First-principles data

MS-B86bl run on AsNbO4 (P-1), two-dimensional structure, 2 layers thick finished: E_vac − E_VBM = 6.30 eV
HSE06 run on In2SnS (110) (I-42d), 4.4-Å-thick slab finished: E_vac − E_VBM = 5.04 eV
MS1 run on Cd5S2SeTe2 (Cm), (010) surface, 8.7 Å film finished: E_vac − E_VBM = 5.68 eV
PBEsol+D3(BJ) run on BaSrCdAs2 (Cmc21), (100) surface, 9.0 Å film finished: E_vac − E_VBM = 3.29 eV
optB88-vdW run on LaHCl2 (R3m), two-dimensional structure, 1 monolayer finished: E_vac − E_VBM = 7.80 eV
r2SCAN+D3(BJ) run on In2S2Se (R-3m), two-dimensional structure, 1 monolayer finished: E_vac − E_VBM = 6.89 eV
r2SCAN run on CsRb4F5 (100) (C2/m), 11.6-Å-thick slab finished: E_vac − E_VBM = 5.46 eV
HSE06 run on Ag2TeI4 (100) (I4/m), 8.0-Å-thick slab finished: E_vac − E_VBM = 6.69 eV
r2SCAN+D3(BJ) run on AlPSe3 (R3), two-dimensional structure, 2 layers thick (remark: doubtful) finished: E_vac − E_VBM = 4.34 eV
TM run on ZnPS3 (P-1), two-dimensional structure, 1 monolayer finished: E_vac − E_VBM = 6.48 eV
HSE06 run on Al2SbBi (110) (I-42d), 13.3-Å-thick slab finished: E_vac − E_VBM = 4.92 eV
r2SCAN run on RbLiWO4 (100) (I-4), 8.6-Å-thick slab finished: E_vac − E_VBM = 7.32 eV
HSEsol run on Bi2O2BrI (P4mm), two-dimensional structure, 2 layers thick (remark: doubtful) finished: E_vac − E_VBM = 7.14 eV
PBEsol run on Ag2CdSiS4 (100) (I-42m), 11.0-Å-thick slab finished: E_vac − E_VBM = 6.17 eV
PBEsol run on BiSbTe2Se, neutral Te antisite on the Se site (TeSe) (next to 3 Sb) in a sheet, supercell size: 20 atoms (remark: doubtful) finished: E_vac − E_VBM = 5.12 eV
HSE06+D3 run on BSe (R3m), sheet, 2 layers finished: E_vac − E_VBM = 6.01 eV
BLYP run on Ca3InN3 (0001) (P6_3/m), 12.5-Å-thick slab finished: E_vac − E_VBM = 3.76 eV
PBEsol run on Cs2LaAgI6, (10-10)-cut slab, ~7 Å thick, outermost I replaced by Br finished: E_vac − E_VBM = 5.15 eV
PBEsol run on Na3AuO2 (100) (P4_2/mnm), 9.7-Å-thick slab finished: E_vac − E_VBM = 3.52 eV
PBEsol run on RbO4Br (100) (Pnma), 14.1-Å-thick slab finished: E_vac − E_VBM = 6.90 eV
r2SCAN+D3(BJ) run on Hf4SnS10 (C2/m), two-dimensional structure, 1 monolayer finished: E_vac − E_VBM = 6.81 eV
r2SCAN+D3(BJ) run on ZnP2 (Pna21), (100) surface, 13.8 Å film finished: E_vac − E_VBM = 5.17 eV
PBEsol run on Cd3Hg2S4Te (Imm2), (100) surface, 8.5 Å film finished: E_vac − E_VBM = 5.34 eV
HSE06 run on NbSeI (110) (F-43m), 9.4-Å-thick slab finished: E_vac − E_VBM = 5.10 eV
PBEsol run on GaAl4Sb5 (100) (I-4m2), 6.5-Å-thick slab finished: E_vac − E_VBM = 4.78 eV
r2SCAN run on TlHgCl3 (010) (Pnma), 4.3-Å-thick slab finished: E_vac − E_VBM = 7.31 eV
HSE12s run on RbAuS2 (100) (P4/mbm), 15.3-Å-thick slab finished: E_vac − E_VBM = 6.16 eV
SOGGA run on CsHg2InSe4 (I222), (010) surface, 12.6 Å film finished: E_vac − E_VBM = 5.60 eV
r2SCAN run on MgC2 (110) (P4_2/mnm), 11.1-Å-thick slab finished: E_vac − E_VBM = 6.56 eV
HSE06@PBE run on 4H-PbI2, two-dimensional structure, 1 monolayer finished: E_vac − E_VBM = 6.82 eV
HSE06 run on KSnH (100) (Ama2), 7.0-Å-thick slab finished: E_vac − E_VBM = 2.86 eV
HISS run on In2Al3N5 (C2), (100) surface, 14.6 Å film finished: E_vac − E_VBM = 4.76 eV